DFT results

At the r2SCAN+rVV10//rev-vdW-DF2 level, the reaction hfac* → CHC(CF3)O* + CF3CO* on Ir(211) (hfac: hexafluoroacetylacetonate) (remark: not checked against measurements) shows a ΔE_rxn (species adsorbed separately) of -0.49 eV.
At the scalar-relativistic ωB97M-V level, an isolated B⁰–Ir⁰ atom pair (lowest electronic state found, head-on collision, by centre-of-mass energy) (remark: not checked against measurements; lacks spin-orbit coupling, which matters here) shows an internuclear separation at closest approach for E = 1 eV of 1.320 Å, an internuclear separation at closest approach for E = 3 eV of 1.278 Å, an internuclear separation at closest approach for E = 10 eV of 1.177 Å, an internuclear separation at closest approach for E = 30 eV of 1.027 Å, an internuclear separation at closest approach for E = 100 eV of 0.822 Å and an internuclear separation at closest approach for E = 300 eV of 0.619 Å.
According to r2SCAN + Boltzmann transport with a constant mean free path, L10 PdZn (space group P4/mmm, tetragonal) (r2SCAN structure) (remark: this method missed its lab check; the mean Hall coefficient's sign depends on the scattering that is assumed; the bands' parts of the mean Hall coefficient nearly cancel, so unequal scattering could change even its sign; so anisotropic that a polycrystal's value can lie far from the mean) has a low-field ordinary Hall constant at 295 K for a field applied along the a direction (positive if hole-like) of -0.406 ×10⁻¹⁰ m³/C, an ordinary Hall resistivity per unit field ρ_H/B at 295 K for weak B along c (negative for electron-like conduction) of 0.685 ×10⁻¹⁰ m³/C and a directional mean of the ordinary Hall coefficient for ω_cτ ≪ 1 at 295 K (R_H < 0 for electrons) of -0.042 ×10⁻¹⁰ m³/C.
According to RPBE//r2SCAN+rVV10, the reaction CuCl(CNCH3)* → CuCl(CNCH3)(g) at the added Cu atom (originally bonded to 3 Cu) on Cu(111) with an adatom (1.37 nm² cell) (remark: not checked against measurements) has an etch product desorption energy of 0.28 eV.
According to HSE06, an iron substitutional on indium in zinc-blende indium(III) phosphide (remark: this method missed its lab check on levels) has a 300 K emission peak width (FWHM) for capture of a CBM electron by the 0 charge state of 0.22 eV.
According to DD-PBE0 on HSE06 geometries, a carbon substitutional on oxygen in cassiterite (stannic oxide) (charge -1, spin 1/2, about C2v symmetry, nucleus: O with 3 Sn at 2.04 to 2.11 Å, 3.0 Å from the atom with the most spin, mean of 4 alike) has an isotropic hyperfine parameter a for ¹⁷O of -1.45 MHz, a uniaxial hyperfine constant b of the oxygen-17 nucleus (A∥ = a + 2b) of -1.48 MHz, a quadrupolar coupling constant χ of oxygen-17 of 6.47 MHz and a net spin within the atom's Voronoi cell of 0.007 electrons.
According to r2SCAN on HSE06 geometries, a defect pair of a hydrogen interstitial and a nitrogen substitutional on oxygen in tetragonal germanium oxide (charge +1, spin 1/2, about Cs symmetry, nucleus: O with 3 Ge at 1.89 to 1.92 Å and 1 H at 2.14 Å, 2.67 Å from the atom with the most spin, mean of 2 alike) (remark: in a test radical the isotropic part was over 25% off the all-electron value) has an isotropic hyperfine parameter a for ¹⁷O of -8.33 MHz and a uniaxial hyperfine constant b of the oxygen-17 nucleus (A∥ = a + 2b) of -4.31 MHz.
According to r2SCAN+rVV10//rev-vdW-DF2, β1-trinickel silicide has an enthalpy of formation of -0.45 eV/atom. Measurements on it find a formation enthalpy of -149.1 kJ/mol, or -0.3863 eV/atom (298 K).
At the rev-vdW-DF2 level, the reaction Rh(acac)(cod)* + O* → Rh(acac)* + cyclo[CH(O)CH2CH2CHCHCH2CH2CH]* on Rh(211) (acac: acetylacetonate, cod: 1,5-cyclooctadiene) (remark: this method puts whole depositions too far uphill) shows a ΔE_rxn (species adsorbed separately) of -0.40 eV.
According to r2SCAN+rVV10, tetragonal (P42/nmc) HfO2 with Al on 18.8% of the cation sites and compensating vacancies on 4.69% of the O sites (stress-free, one quasi-random Hf26Al6O61 cell) (remark: the tetragonal cell is distorted, and is tetragonal only on average) has a theoretical density of 9.311 g/cc and an effective infrared-active mode frequency of 278 1/cm.
According to r2SCAN with HSE06 band edges, substitutional calcium in silicon-I (remark: a charge may not be stable) has a trap level E_t − E_v (-1/-2) of 1.05 eV and a trap depth E_c − E_t (-1/-2) of 0.09 eV.
According to optB88-vdW//rev-vdW-DF2, the reaction CH3C(CH)CH3* → CH3C(C)CH3* + H* on Si-terminated TaSi2(10-12) (remark: the same calculation in rev-vdW-DF2 missed its lab check) has an E_a from the adsorbed reactant of 0.98 eV.
At the r2SCAN-D4//PBE0-D3(BJ) level, the gas-phase reaction [SrMe2]2 → 2 SrMe2 (remark: not checked against measurements) shows a dissociation enthalpy ΔH at 298 K of 224.1 kJ/mol.
According to ωB97M(2)//PBE0-D3(BJ), the gas-phase reaction Mo(vtms)(CO)5 → Mo(CO)5 + SiMe3(vinyl) (vtms: vinyltrimethylsilane) (remark: this method missed its lab check) has a bond dissociation energy at 298 K (as an enthalpy) of 136.3 kJ/mol.
At the r2SCAN+rVV10 level, a Si dangling bond (backed by two N and one O) near the interface of Si2N2O on Si(001) (3.4 Å into the amorphous Si2N2O from interface 2, total charge 0, reaction: Si-H + HF → Si-F + H2) (remark: one path at one site in one model; the reactants have a lower arrangement; not checked against measurements) shows an initial-state energy E_IS referenced to the isolated neutral passivated dangling bond and HF(g) of -0.12 eV.
According to DD-PBE0 on r2SCAN+rVV10 geometries, Zr-alloyed anatase TiO₂ with 1 Zr on the Ti sublattice per 8 formula units ((101) film at 0% biaxial strain, space group P-42m) (remark: not checked against measurements) has a calculated bandgap of 3.56 eV.
At the rev-vdW-DF2//r2SCAN+rVV10 level, the etch step (*O)SiF3 + HCl(g) → *OH + SiClF3(g) (HCl breaking the last Si-O back bond; once the site has reacted with 2 HF) on a-SiO₂ with 4.1 OH/nm² (at a site where one Si atom starts bonded to F at 1.56, F at 1.57, F at 1.57, O at 1.60 Å, 1.45 nm² cell) (remark: not checked against measurements; a better way to the gas may need less; one patch of a glass that a learned potential made; one site of one small amorphous model; the surface is metastable, as it has a lower form) shows an E_des of the gaseous product of 0.33 eV.
According to HSE06 on r2SCAN geometries, an In atom (neighbours O at 2.03, 2.05, 2.08 and 2.10 Å; nearest metal Zn at 3.00 Å; 5.07 Å from the defect) at an O vacancy (charge +1; the missing O was bonded to 3 Zn; nearest metals Zn at 1.9 Å, Zn at 1.9 Å, Zn at 2.5 Å, Zn at 3.0 Å and Zn at 3.0 Å) in amorphous In-Ga-Zn oxide (In:Ga:Zn = 1:1:4) (remark: not checked against measurements; a learned potential made the glass; it may ionize in a larger cell; this method's Ga and In couplings were 30 to 70% too small in two measured radicals; the isotropic part lacks core polarization; this form is never the stable one in HSE06) has an A_iso(¹¹⁵In) of 214 MHz, a principal ¹¹⁵In hyperfine coupling constant of least magnitude of 211 MHz, a principal hyperfine parameter A_ii of ¹¹⁵In (second largest in magnitude) of 212 MHz and a ¹¹⁵In A-tensor principal value (largest by absolute value) of 219 MHz.
At the r2SCAN ΔSCF on r2SCAN+rVV10 geometries level, an N atom (bonded to 3 Si, and to Si of the surface) of intact adsorbed trisilylamine on bare NiSi(010), in the setting Pnma, whose b is the shortest axis (coverage 0.89 per nm²) (remark: not checked against measurements; the thin slab distorts; the surface is metastable, as it has a lower form; partly dissociated, with a bond stretched by over 18%; at best metastable, as a reacted form is lower) shows a N 1s BE shift from N with 3 bonded Si neighbors in SiH₃(NSi₂H₆) vapor (WF of the adsorbate-free surface added) of -0.54 eV, a nitrogen 1s chemical shift (initial-state part, relative to nitrogen bonded to 3 Si in SiH₃(NSi₂H₆) vapour, after adding the work function of the surface without adsorbates) of 2.12 eV and a N 1s binding-energy shift due to final-state effects, relative to nitrogen bonded to 3 silicon atoms in gaseous SiH₃(NSi₂H₆), after adding the work function of the surface without adsorbates of -2.66 eV.
At the r2SCAN ΔSCF level, Al on Mg's site in MgO (space group Fm-3m) (charge +1, atom: O with 1 Al at 1.97 Å and 5 Mg at 2.11 to 2.26 Å, 2.0 Å from the defect) (remark: such values missed their lab check) shows an O 1s core-level shift (CLS) referenced to the ideal bulk crystal of 0.76 eV, an initial-state contribution to the O 1s core-level shift relative to the perfect crystal of 0.80 eV and a final-state term of the O 1s CLS (referenced to the defect-free bulk) of -0.04 eV.
According to B3LYP-D4/C-PCM with no outer waters, aqueous-phase [MoO₂(C₃H₄O₃)(OH)(H₂O)]− (distorted octahedral, singlet, ligand bound by 1 alcohol O and 1 carboxyl O; ligand, in any protonation state: L-lactate) has a highest harmonic vibrational frequency of 3841 1/cm.
At the r2SCAN+rVV10 + transition-state theory with a kT/h prefactor level, a dangling bond of C3≡Si• type near the Al₂O₃/4H-SiC(0001) interface (0.8 Å into the 4H-SiC from interface 1, the Si face, (0001), of 4H-SiC against Al2O3, total charge 0, reaction: Si• + HF → Si-F + H) (remark: one path at one site in one model; a route with other bond changes is lower; not checked against measurements) shows a log10(k_forward [s⁻¹]), ZPE included, at 125 °C of 3.4, a log10(k_forward [s⁻¹]), ZPE included, at 400 °C of 7.5, a log10(k_reverse [s⁻¹]) at 125 °C, incl. ZPE of 3.2 and a log10(k_reverse [s⁻¹]) at 400 °C, incl. ZPE of 7.4.
According to optB88-vdW//rev-vdW-DF2, scission of surface-bound AlH(CH₃) into surface-bound AlH and CH₃ on the Al/Sc termination of Al₃Sc(111) (remark: this method puts whole depositions too far uphill) has a ΔE_rxn (species adsorbed separately) of 0.49 eV.
At the r2SCAN+rVV10//rev-vdW-DF2 level, the reaction Ni(iPr-amd)2* → Ni(iPr-amd)* + iPr-amd* on Ni-terminated δ-Ni2Si(100) (axes b < a < c) (iPr-amd: N,N'-diisopropylacetamidinate) (remark: the same calculation in rev-vdW-DF2 missed its lab check; DFT didn't follow the whole path) shows an E_a from the adsorbed reactant of 0.83 eV and an E_TS relative to the gas-phase reactant of -2.80 eV.